First-principles data

- model 2 of the SiO2/Si(001) interface, added S atom (bonded to 2 Si at 2.10 to 2.16 Å with an angle of 103°; 0.9 Å into the Si from the interface) at a regular Si-Si bond with added S (charge 0; 1.6 Å into the Si from the interface) in a stack: HSE06 ΔSCF (remark: atoms' shifts narrowly missed their lab check; one small model of the interface; the passivant doesn't stay bonded at the defect; the named bond stays whole, and another breaks) core-level S 2p3/2 binding energy (from the valence band maximum of Si, calibrated to one measured line) 161.25 eV
- amorphous Al2O3 with 7.2 OH groups/nm², S atom (bonded to H and C, and to Al of the surface) of intact adsorbed EtSH, 0.90 nm⁻² coverage: HSE06 ΔSCF on r²SCAN+rVV10 geometries (remark: its lab check passed, but had no case like this; one small patch, and a learned potential made the glass; the surface is metastable, as it has a lower form) core-level S 2p3/2 binding energy (from the vacuum level of the adsorbate-free surface, calibrated to one measured line) 169.47 eV
- Si(100)-p(2×2) (clean, buckled dimers), S atom (in CH3S; bonded to C, and to Si of the surface) of reacted MeSH (split into CH3S (on Si) and H (on Si)), 0.85 nm⁻² coverage: HSE06 ΔSCF on r²SCAN+rVV10 geometries (remark: its lab check passed, but had no case like this; other products may be lower) core-level S 2p3/2 binding energy (from the vacuum level of the adsorbate-free surface, calibrated to one measured line) 167.27 eV
- RuAl(110) (clean surface), S atom (bonded to O and Cl, and to Al of the surface) of intact adsorbed SOCl2, 1.00 nm⁻² coverage: RPBE ΔSCF on r²SCAN+rVV10 geometries (remark: its lab check passed, but had no case like this; partly dissociated, with a bond stretched by over 18%; at best metastable, as a reacted form is lower) core-level S 2p3/2 binding energy (from the Fermi level, calibrated to one measured line) 162.92 eV
- Mo(110) slab with a p(2×1) array of O adatoms in threefold-coordinated hollows (½ monolayer), S atom (bonded to 2 C, and to Mo of the surface) of intact adsorbed thiophene, 0.89 nm⁻² coverage: r²SCAN ΔSCF on r²SCAN+rVV10 geometries (remark: its lab check passed, but had no case like this) core-level S 2p3/2 binding energy (from the Fermi level, calibrated to one measured line) 164.00 eV
- zinc-blende ZnS(110), with one H2S for each top Zn, a third of them split into SH and H, surface S atom (bonded to H and Zn, and to Si of the adsorbate; 0.1 Å below the adsorbate-free surface's top heavy atom) beside the adsorbed product of the step S-H* + SiMe3(NMe2) → S-SiMe3* + HNMe2, 0.82 nm⁻² coverage: HSE06 ΔSCF on r²SCAN+rVV10 geometries (remark: its lab check passed, but had no case like this; the surface is metastable, as it has a lower form; the product may have lower forms) core-level S 2p3/2 binding energy (from the vacuum level of the adsorbate-free surface, calibrated to one measured line) 168.05 eV, core-level S 2p3/2 binding-energy shift (relative to the substrate's own line) 1.69 eV
- amorphous SiO2 with 4.1 OH groups/nm², S atom (in a molecule with no bond to the surface; bonded to H and C; accepting an H bond from O) of intact adsorbed EtSH, 0.69 nm⁻² coverage: HSE06 ΔSCF on r²SCAN+rVV10 geometries (remark: its lab check passed, but had no case like this; one small patch, and a learned potential made the glass; the surface is metastable, as it has a lower form) core-level S 2p3/2 binding energy (from the vacuum level of the adsorbate-free surface, calibrated to one measured line) 169.11 eV
- bare Ru(0001) surface, S atom (bonded to 2 C, and to Ru of the surface) of intact adsorbed thiophene, 0.99 nm⁻² coverage: RPBE ΔSCF on r²SCAN+rVV10 geometries (remark: its lab check passed, but had no case like this; at best metastable, as a reacted form is lower) core-level S 2p3/2 binding energy (from the Fermi level, calibrated to one measured line) 163.42 eV
- β-Si3N4(0001) with 6.0 NH2 and 6.0 NH per nm², S atom (bonded to N and Si of the surface; accepting an H bond from N) of reacted atomic S (turned into H2NS (with NH2 from the slab, on Si)), coverage 0.67 per nm²: r²SCAN ΔSCF on r²SCAN+rVV10 geometries (remark: its lab check passed, but had no case like this; other products may be lower) core-level S 2p3/2 binding energy (from the vacuum level of the adsorbate-free surface, calibrated to one measured line) 166.76 eV
- gaseous sulfuryl chloride (SO2Cl2), S atom (bonded to 2 O and 2 Cl), molecule in vacuo: RPBE ΔSCF on r²SCAN+rVV10 geometries core-level S 2p3/2 binding energy (from the vacuum level, calibrated to one measured line) 175.57 eV, core-level S 2p3/2 binding-energy shift (relative to S bonded to 2 H in gaseous H2S) 5.37 eV
- gaseous thionyl chloride (SOCl2), S atom (bonded to O and 2 Cl), molecule in vacuo: RPBE ΔSCF on r²SCAN+rVV10 geometries core-level S 2p3/2 binding energy (from the vacuum level, calibrated to one measured line) 174.09 eV, core-level S 2p3/2 binding-energy shift (relative to S bonded to 2 H in gaseous H2S) 3.89 eV
- bare Rh(111) surface, S atom (bonded to H and C, and to 2 Rh of the surface) of intact adsorbed BuSH, 1.01 nm⁻² coverage: r²SCAN ΔSCF on r²SCAN+rVV10 geometries (remark: its lab check passed, but had no case like this; at best metastable, as a reacted form is lower) core-level S 2p3/2 binding energy (from the Fermi level, calibrated to one measured line) 164.00 eV
- bare Ir(111) surface, S atom (bonded to 4 F, and to Ir of the surface) of intact adsorbed SF4, 0.98 nm⁻² coverage: PBEsol ΔSCF on r²SCAN+rVV10 geometries (remark: its lab check passed, but had no case like this; at best metastable, as a reacted form is lower) core-level S 2p3/2 binding energy (from the Fermi level, calibrated to one measured line) 168.09 eV
- AlN(10-10) (clean surface), S atom (in C2H5S; bonded to C, and to 2 Al of the surface) of reacted EtSH (split into C2H5S (on Al) and H (on N)), 1.08 nm⁻² coverage: HSE06 ΔSCF on r²SCAN+rVV10 geometries (remark: its lab check passed, but had no case like this; other products may be lower) core-level S 2p3/2 binding energy (from the vacuum level of the adsorbate-free surface, calibrated to one measured line) 166.99 eV
- gaseous ethanethiol (EtSH), S atom (bonded to H and C), molecule in vacuo: RPBE ΔSCF on r²SCAN+rVV10 geometries core-level S 2p3/2 binding energy (from the vacuum level, calibrated to one measured line) 169.16 eV, core-level S 2p3/2 binding-energy shift (relative to S bonded to 2 H in gaseous H2S) -1.04 eV
- hydroxylated monoclinic HfO2(-111), with 2.3 terminal OH and 2.3 bridging OH per nm², S atom (in C2H5S; bonded to C, and to 2 Hf of the surface) of the adsorbed product of the step OH* + EtSH → SEt* + H2O, coverage 0.76 per nm²: r²SCAN ΔSCF on r²SCAN+rVV10 geometries (remark: its lab check passed, but had no case like this; the product may have lower forms) core-level S 2p3/2 binding energy (from the vacuum level of the adsorbate-free surface, calibrated to one measured line) 166.56 eV
- GaN(10-10) (clean surface), S atom (in SH; bonded to H, and to Ga of the surface) of reacted H2S (split into SH (on Ga) and H (on N)), 1.01 nm⁻² coverage: PBEsol ΔSCF on r²SCAN+rVV10 geometries (remark: its lab check passed, but had no case like this; other products may be lower) core-level S 2p3/2 binding energy (from the vacuum level of the adsorbate-free surface, calibrated to one measured line) 167.05 eV
- gaseous benzenethiol (PhSH), S atom (bonded to H and C), isolated molecule: HSE06 ΔSCF on r²SCAN+rVV10 geometries core-level S 2p3/2 binding energy (from the vacuum level, calibrated to one measured line) 169.42 eV, core-level S 2p3/2 binding-energy shift (relative to S bonded to 2 H in gaseous H2S) -0.78 eV
- gaseous methanesulfonic acid (MeSO3H), S atom (bonded to 3 O and C), molecule in vacuo: RPBE ΔSCF on r²SCAN+rVV10 geometries core-level S 2p3/2 binding energy (from the vacuum level, calibrated to one measured line) 174.53 eV, core-level S 2p3/2 binding-energy shift (relative to S bonded to 2 H in gaseous H2S) 4.33 eV
- clean m-ZrO2(-111), S atom (in SH; bonded to H, and to Zr of the surface) of reacted H2S (split into SH (on Zr) and H (on O)), 0.75 nm⁻² coverage: PBEsol ΔSCF on r²SCAN+rVV10 geometries (remark: its lab check passed, but had no case like this; other products may be lower) core-level S 2p3/2 binding energy (from the vacuum level of the adsorbate-free surface, calibrated to one measured line) 166.71 eV
- bare Co(0001), S atom (in C4H9S; bonded to C, and to 3 Co of the surface) of reacted BuSH (split into C4H9S (on Co) and H (on Co)), coverage 1.19 per nm²: r²SCAN ΔSCF on r²SCAN+rVV10 geometries (remark: its lab check passed, but had no case like this; other products may be lower) core-level S 2p3/2 binding energy (from the Fermi level, calibrated to one measured line) 162.04 eV
- Si0.5Ge0.5(100)-(2×1), with one H on each dimer atom, S atom (in ClOS; bonded to O and Cl) of reacted SOCl2 (split into ClOS (on Si) and Cl (on Ge)), coverage 0.82 per nm²: PBEsol ΔSCF on r²SCAN+rVV10 geometries (remark: its lab check passed, but had no case like this; one random arrangement of the alloy; other products may be lower; less sure, as electrons probably drifted into a level that the hole pulls down) core-level S 2p3/2 binding energy (from the vacuum level of the adsorbate-free surface, calibrated to one measured line) 169.12 eV
- bare Cu(111) surface, S atom (in F3S, which has no bond to the surface; bonded to 3 F) of reacted SF6 (split into F3S (with no bond to the surface) and 3 × F (on Cu)), 1.14 nm⁻² coverage: r²SCAN ΔSCF on r²SCAN+rVV10 geometries (remark: its lab check passed, but had no case like this; other products may be lower; a charge-transfer final state, so the main line may lie higher) core-level S 2p3/2 binding energy (from the Fermi level, calibrated to one measured line) 168.76 eV
- hydroxylated anatase TiO2(001) surface (4.7 terminal OH/nm²), S atom (bonded to H and C, and to Ti of the surface) of intact adsorbed EtSH, 0.78 nm⁻² coverage: PBEsol ΔSCF on r²SCAN+rVV10 geometries (remark: its lab check passed, but had no case like this; the real surface's full reconstruction is left out) core-level S 2p3/2 binding energy (from the vacuum level of the adsorbate-free surface, calibrated to one measured line) 168.93 eV
- TiN(100) (clean surface), S atom (bonded to H and C, and to Ti of the surface) of intact adsorbed EtSH, 0.86 nm⁻² coverage: PBEsol ΔSCF on r²SCAN+rVV10 geometries (remark: its lab check passed, but had no case like this) core-level S 2p3/2 binding energy (from the Fermi level, calibrated to one measured line) 164.27 eV
- bare Pnma-NiSi(010) (shortest cell edge along b), S atom (bonded to 2 C, and to Si of the surface) of intact adsorbed thiophene, 0.89 nm⁻² coverage: RPBE ΔSCF on r²SCAN+rVV10 geometries (remark: its lab check passed, but had no case like this; the thin slab distorts; the surface is metastable, as it has a lower form) core-level S 2p3/2 binding energy (from the Fermi level, calibrated to one measured line) 163.61 eV
- CoSi2(111) without adsorbates, its outer trilayer consisting of one Co plane between two Si planes, S atom (bonded to 2 C, and to Co of the surface) of intact adsorbed thiophene, 0.91 nm⁻² coverage: RPBE ΔSCF on r²SCAN+rVV10 geometries (remark: its lab check passed, but had no case like this) core-level S 2p3/2 binding energy (from the Fermi level, calibrated to one measured line) 163.51 eV
- bare NiAl(110), S atom (bonded to 2 Ni and 2 Al of the surface) of reacted SF4 (split into S (on Al and Ni), 2 × F (on Al and Ni) and 2 × F (on Al)), coverage 1.08 per nm²: RPBE ΔSCF on r²SCAN+rVV10 geometries (remark: its lab check passed, but had no case like this; other products may be lower) core-level S 2p3/2 binding energy (from the Fermi level, calibrated to one measured line) 161.46 eV